First-principles data

| formula | space group | case | observed | method | remark | result |
|---|---|---|---|---|---|---|
| CaBiO3 | No. 146 | - | - | HSE | - | calculated smallest valence-to-conduction band separation at the same k-point 3.06 eV |
| BaCu4S4 | I4/m | (211) surface | - | r²SCAN | - | surface energy σ 0.4 J/m² |
| Zr3TaN2 | No. 11 | neutral missing nitrogen atom (VN) | - | r²SCAN | - | vacancy-induced change in total magnetic moment 0.00 μ_B |
| HgGa4As4S | No. 8 | (30-2) slab, against: water | - | band alignment (HSE06, as a correction to r2SCAN+rVV10) | a learned potential puts a cut that couldn't be used 0.06 J/m² lower | energy difference E_C − E(H⁺/H₂) at pH 7 (HSE06, vacuum scale) -0.23 eV; HSE06 driving force for water oxidation at pH 7 0.19 eV; minimum HSE06 band-edge margin of the lowest-energy surface for straddling the water redox potentials at neutral pH -0.23 eV |
| ZnGaPS | No. 160 | - | - | r²SCAN | - | r2SCAN electronic dielectric constant 7.25 |
| ordered W0.875Mo0.125 | No. 229 | (110) slab | - | the study of adsorption in HSE06 (starting from r2SCAN's structures) | - | ΔE_ads(CO) at the HSE06 level -2.088 eV |
| ordered LiTe0.5S1.5 | No. 14 | - | - | r²SCAN | - | atomic volume 21 Å³/atom |
| SmNb2N4 | No. 62 | neutral missing nitrogen atom (VN), μ_N at the N-rich limit | - | r²SCAN | - | formation energy 2.5 eV |
| Zn2Si2AsP3 | C2 | - | - | r²SCAN | - | rigidity modulus 57 GPa; Young's modulus of elasticity 141 GPa |
| CdAlSbS | No. 160 | neutral missing sulfur atom (VS), μ_S at the S-rich limit | - | r2SCAN+rVV10 | - | formation energy 3.5 eV |
| BiAl(BO3)2 | No. 148 | - | - | r²SCAN | - | atomic volume 10 Å³/atom |
| Sr2CuO2Br | No. 166 | - | - | HSE | - | calculated smallest valence-to-conduction band separation at the same k-point 4.23 eV; calculated electronic band gap E_g with SOC included 4.14 eV |
| Fe5B2 | No. 65 | - | - | r²SCAN | another defect is cheaper | lowest E_f (antisite pair) 3.70 eV |
| orthorhombic BeSiN2 | Pna21 | interstitial F | - | r²SCAN | - | interstitial fluorine binding energy -2.38 eV; ΔV on adding one F atom 12.5 Å^3; change in total magnetic moment of the cell on adding one F atom 1 μ_B |
| NaCl-type scandium monoselenide | - | - | - | r2SCAN+rVV10 | - | bulk modulus B 92 GPa |
| ScAgSn2 | No. 123 | (212) slab | - | r²SCAN | - | E_vac − E_F 4.1 eV |
| AgMgF3 | No. 167 | (01-12) slab | - | r²SCAN | - | surface energy σ 0.6 J/m² |
| Re2Al | No. 139 | (107) slab | - | r²SCAN | - | E_vac − E_F 4.3 eV |
| CaAg4MgS4 | No. 164 | - | - | HSE | - | calculated E_g 1.5 eV |
| Ba2CdTe3 | Pnma | - | - | DD-r2SCANH with spin-orbit coupling | - | calculated E_g 2.3 eV |
| Na2MnO3 | No. 12 | neutral missing manganese atom (VMn) | - | r2SCAN+U | - | vacancy-induced change in total magnetic moment 5 μ_B |
| Ga3Se2S2 | C2/m | - | - | r2SCAN+rVV10 | - | ΔH_f -0.6 eV/atom |
| CaPd2Cu3 | No. 191 | - | - | r²SCAN | - | total magnetic moment per atom 0.0 μB per atom |
| Sm2Mg2Zn15 | No. 166 | - | - | r²SCAN | - | atomic volume 16 Å³/atom |
| TlV3O8 | P21/m | - | - | G0W0 with spin-orbit coupling | - | calculated E_g 3.4 eV |
| FeGa | No. 123 | (101) slab | - | r²SCAN | on (101), nearest to Fe | DFT-r2SCAN reaction barrier for H2 dissociation starting from the free molecule and clean surface 0.08 eV |
| SrSiP2 | No. 15 | (111) slab | - | r²SCAN | - | E_vac − E_F 3.5 eV |
| CrB4 | Pnnm | - | density 4.25 g/cm³ (orthorhombic) | r2SCAN+rVV10 | - | D_calc 4.35 g/cm³; signed distance to the hull of all other phases (positive above) -65 meV per atom; atomization energy per atom 6.07 eV/atom; electronic density of states at the Fermi level N(E_F) 0.07 per eV per atom |
| Ba2Ta2O7 | Cmcm | Rb on Ba's site | - | the study of a defect (r2SCAN, against HSE06's band edges) | - | energy of formation of the defect with the Fermi energy at the gap centre, in the growth limit that favours it 0.86 eV |
| ordered Ga0.25Al0.75Sb | No. 215 | (110) slab | - | r2SCAN+rVV10 | - | surface energy σ 0.8 J/m² |
| ScNiSn | P-62c | (11-22) surface, no spin | - | r²SCAN | - | surface energy σ 1.2 J/m² |
| Cd15Be8RuO24 | P1 | - | - | r2SCANh | the magnetic order is undecided | total magnetic moment per atom 0.1 μB per atom |